| compound | symmetry | system | functional | remark | result |
|---|---|---|---|---|---|
| CrB-type tantalum monoboride | - | under biaxial strain of +0.8% in the (001) plane | MACE-MPA-0 (machine-learned potential) | - | lowest ω$_{opt}$(Γ) (< 0 if imaginary) 157.7 cm^-1 |
| BaMg$_2$AgIn | I4mm, tetragonal | - | PET-OMat-S (machine-learned potential) | - | lowest ω$_{opt}$(Γ) (< 0 if imaginary) 70.36 cm^-1 |
| Si$_4$GeC$_3$ | P$\bar{4}$3m, cubic | under biaxial strain of +0.8% in the (001) plane | PET-MAD-S 1.6 (machine-learned potential) | - | lowest ω$_{opt}$(Γ) (< 0 if imaginary) 228.5 cm^-1 |
| B$_6$Ge | R$\bar{3}$m, rhombohedral | - | HISS | - | lowest ω$_{opt}$(Γ) (< 0 if imaginary) 167.8 cm^-1 |
| thallium hexafluoroarsenate | R$\bar{3}$, rhombohedral | under biaxial strain of +3% in the (11$\bar{2}$0) plane | DFT-PBEsol | doubtful: two programs disagree under PBEsol | lowest ω$_{opt}$(Γ) (< 0 if imaginary) 22.95 cm^-1 |
| LuGaSe$_2$ | Pm, monoclinic | - | MACE-MPA-0 (machine-learned potential) | doubtful | lowest ω$_{opt}$(Γ) (< 0 if imaginary) 49.47 cm^-1 |
| Mg$_2$Cd$_4$ZnTe$_7$ | R3m, rhombohedral | - | DFT (r2SCAN) | - | lowest ω$_{opt}$(Γ) (< 0 if imaginary) 17.63 cm^-1; average lattice thermal conductivity at 300 K 4.308 W/m-K; lattice thermal conductivity perpendicular to the c axis at 300 K 4.573 W/m-K; Tr(κ$_L$)/3 at 300 K with zero isotopic mass variance 4.399 W/m-K |
| Mo2CuRh | P4/mmm | - | PET-MAD-S 1.6 (machine-learned potential) | - | lowest ω$_{opt}$(Γ) (< 0 if imaginary) 126.1 cm^-1 |
| Ag$_2$AsS$_3$ | Imm2, orthorhombic | under biaxial strain of -1.5% in the (100) plane | hybrid DFT (HSE06) | doubtful: it relaxed to a cell whose proportions differ from the given one's by over 8% | lowest ω$_{opt}$(Γ) (< 0 if imaginary) 40.58 cm^-1 |
| Sr$_2$Cu$_2$SiGe | P$\bar{6}$m2, hexagonal | - | HISS | - | lowest ω$_{opt}$(Γ) (< 0 if imaginary) 74.80 cm^-1 |
| Mg4LaAl3 | P4/mmm | - | DFT-PBEsol | - | lowest ω$_{opt}$(Γ) (< 0 if imaginary) 86.19 cm^-1; ρ$_{ab}$ (phonon-limited, 300 K) 11.36 μΩ·cm; ρ$_c$ (phonon-limited, 300 K) 26.00 μΩ·cm; EPC constant λ 0.237; electron mean free path at 300 K 14.68 nm |
| TiRhAl$_2$ | I4/mmm, tetragonal | at a pressure of 4.5 GPa | DFT-PBEsol | - | lowest ω$_{opt}$(Γ) (< 0 if imaginary) 146.4 cm^-1 |